crystal & case & method & remark & ²H quadrupole coupling constant C_Q [MHz] & asymmetry parameter η of the electric field gradient tensor \\
\hline
amorphous gallium-zinc oxide (5:1 Ga:Zn) & H atom (of a hydroxyl; nearest O at 1.001 and 1.63 Å; its O has Ga at 1.86 Å (which has 4 O), Ga at 1.89 Å (4 O)) at an O vacancy holding two H (charge +2; as one H on metal and a hydroxyl; the missing O was bonded to 3 Ga; nearest metals Ga at 1.6 Å, Ga at 2.6 Å, Ga at 3.0 Å, Ga at 3.3 Å and Ga at 3.3 Å) & LAK on r2SCAN geometries & such values missed their lab check, which had only other elements; a learned potential made the glass & 0.191 & 0.07 \\
amorphous gallium-zinc oxide (2:1 Ga:Zn) & H atom (neighbours Ga at 1.57 Å (which has 4 O); nearest O at 2.52 and 2.59 Å) at interstitial H (charge -1; as H on metal; nearest metals Ga at 1.6 Å, Ga at 2.5 Å, Ga at 2.9 Å, Ga at 3.0 Å and Ga at 3.2 Å) & r²SCAN & such values missed their lab check, which had only other elements; a learned potential made the glass; usually not the lowest form at this charge & 0.068 & 0.15 \\